DFT results

r2SCAN+rVV10 run on C12H12N4O3 (P-1) finished: effective mass m_n* for electrons 3° away from [01−1] = 0.88 m_0, effective mass m_n* for electrons 6° away from [011] = 6.8 m_0, m_e* at 4° from the (100) plane normal = 9.9 m_0
r2SCAN+U+rVV10 run on NiUCl6 (C2/m) finished: m_e* at 15° from the ab-plane normal = 7.8 m_0, electron effective mass along b = 12 m_0, m_e* at 15° from a = 18 m_0
r2SCAN+rVV10 run on C22H30N4O12Zn3 (P-1) finished: m_e* at 3° from a = 17 m_0
r2SCAN meta-GGA run on MgHfTeO6 (P-31c) finished: electron eff. mass (ab plane) = 0.51 m_0, electron effective mass along the c axis = 0.97 m_0
r2SCAN+rVV10 run on ThSnI6 (P-31c) finished: electron eff. mass (ab plane) = 1.1 m_0, electron effective mass along the c axis = 0.63 m_0
r2SCAN+U run on Y2NiTiO6 (P21/c) finished: electron effective mass along b = 2.4 m_0, m_e* at 23° from the (100) plane normal = 3.5 m_0, effective mass m_n* for electrons 3° away from [10−1] = 24 m_0
r2SCAN meta-GGA run on KYHg2F8 (Pmmm) finished: electron effective mass along the c axis = 0.53 m_0, electron effective mass along a = 0.56 m_0, electron effective mass along b = 0.62 m_0
r2SCAN+rVV10 run on Cu5(NH3)4(CN)6 (P21/c) finished: electron effective mass along b = 33 m_0